Calculations on Ge₄Mo₃Si₂ (space group C2/m) with DFT (r2SCAN) yield an electronic DOS in a window of about ±0.4 eV centered on the Fermi energy of 0.159 states/eV per atom.
Calculations on Zr substituting for Ti in F₅OTiTl₃ (space group P1) (1 out of 4) with hybrid DFT (HSE06) yield a computed largest energy gap near the Fermi level of 4.504 eV and a computed HOMO-LUMO energy gap ΔE_HL of 4.504 eV.
Calculations on a neutral Ge vacancy (next to 1 Ge and 3 Si) in GeSi₄Sn (space group P3m1) (cell size N_atoms = 36) with DFT (r2SCAN) yield an average outward movement of the atoms coordinating the defect site of -0.600 angstrom and a maximum host-atom displacement Δr_max of 2.150 angstrom.
With MVS, we obtain for a (110)-oriented Ag₄Sc surface (space group I4/m) (4.6 Å thick film) (remark: doubtful) an electronic DOS in a window of about ±0.2 eV centered on the Fermi energy of 0.636 states/eV per atom.
With r²SCAN+D3(BJ), we obtain for Ir substituting for Si in hafnon (hafnium orthosilicate) (1 out of 8) (remark: doubtful) a computed largest energy gap near the Fermi level of 1.706 eV. Measurements on undoped HfSiO4 (amorphous) find a band gap of 6.0 eV.
Calculations on a (010)-oriented AuCu₅Pt₆ surface (space group Immm) (10.9 Å thick film) with DFT-PBEsol yield a computed E_g of 0.00 eV.
With hybrid DFT (HSE06), we obtain for O substituting for F in CaF₂ (calcium fluoride) (space group Fm3̄m) (with 3.12% oxygen) a total magnetic moment per cell of 1 Bohr magnetons and a maximum local spin moment of 0.748 Bohr magnetons.
With hybrid DFT (HSE06), we obtain for Al₂GaP₃ (space group Cc) a computed E_g of 2.31 eV.
Calculations on the (100) surface of Cd5OS4 (space group I-4m2) (6.1 Å film) with hybrid DFT (HSE06) (remark: doubtful: the cells may differ in a second way, such as a distortion that only some of them made, so their differences needn't come from the stated change) yield an ionization potential of 6.09 eV.
Calculations on S substituting for O (site 1 of 2) in InNi₂O₆Ta (space group R3) (1 out of 24) with r²SCAN+rVV10 yield a total magnetic moment per cell of 0.000 Bohr magnetons and a maximum local spin moment of 1.650 Bohr magnetons.
With DFT (r2SCAN), we obtain for H substituting for N (site 2 of 3) in Nb4VN5 (space group P-6m2) (1 in 20) a substitutional energy of 4.71 eV.
Calculations on Fe substituting for Co in Co₂Ga₃Sr (space group Cmcm) (1 out of 8) with r²SCAN+rVV10 yield a spin polarization near the Fermi level of -24.23 % and a maximum local spin moment of 2.624 Bohr magnetons.
Calculations on P substituting for O (site 2 of 4) in MgO₈Ta₂Zr (space group P2) (1 out of 16) with hybrid DFT (HSE06) yield a unit cell dimension a of 4.844 angstrom, a lattice parameter b of 5.820 angstrom, a unit cell dimension c of 5.182 angstrom, an avg. dopant–NN distance (3 neighbors) of 2.473 angstrom and a ΔV/V (per-atom volumes) of 4.773 %.
With DFT-PBEsol, we obtain for a neutral Mn vacancy (site 2 of 2) in SrMnBi2 (space group C2) (32-atom cell, from the pure elements) an E_f of -0.13 eV.
With MACE-MPA-0 (machine-learned potential), we obtain for a (001)-oriented Ni₂YZn₄ surface (space group P4₂/mnm) (8.0 Å thick film) a specific surface energy of 1.26 J/m².
Calculations on Fe substituting for Al in AlN (aluminum nitride) (space group Fm3̄m) (1 out of 16) with BEEF-vdW (remark: doubtful: it includes the strain energy of another functional's geometry) yield a substitutional energy of 4.14 eV.
Calculations on a (010)-oriented O₃SrV surface (space group P2₁/m) (7.9 Å thick film) with hybrid DFT (HSE06) yield a maximum local spin moment of 0.798 Bohr magnetons.
Calculations on VS (vanadium monosulfide) (space group P6̄m2) with DFT (LDA) yield an electronic DOS in a window of about ±0.2 eV centered on the Fermi energy of 0.709 states/eV per atom and a ⟨v_F⟩ of 3.651 10⁵ m/s.
Calculations on a (101)-oriented B₂Ta₃ surface (space group P4/mbm) (4.3 Å thick film) with HSE12s yield a computed E_g of 0.00 eV.
With AM05, we obtain for a (112̄0)-oriented Hg₂MgS₄Zn surface (space group R3m) (8.0 Å thick film) a computed E_g of 1.85 eV.
With hybrid DFT (HSE06), we obtain for Au substituting for Pt (13-fold site) in AlMg₅Pt₆ (space group Immm) (1 out of 12) an electronic DOS in a window of about ±0.4 eV centered on the Fermi energy of 0.173 states/eV per atom.
With r²SCAN+D3(BJ), we obtain for GeO₈S₂ (space group C2/m) a computed largest energy gap near the Fermi level of 4.492 eV and a computed HOMO-LUMO energy gap ΔE_HL of 4.492 eV.
Calculations on Br substituting for Te (site 7 of 7) in Bi₃Sb₃Se₂Te₇ (space group P3m1) (1 out of 21) with r²SCAN+D3(BJ) yield a unit cell dimension a of 4.309 angstrom, a unit cell dimension c of 30.37 angstrom, an avg. dopant–NN distance (6 neighbors) of 3.283 angstrom and a ΔV/V (per-atom volumes) of 0.107 %.
Calculations on Cu₂IrMg₃ (space group P3̄m1) with SevenNet-l3i5 (machine-learned potential) yield a softest optical mode frequency at q = 0 (negative if unstable) of 50.36 cm^-1.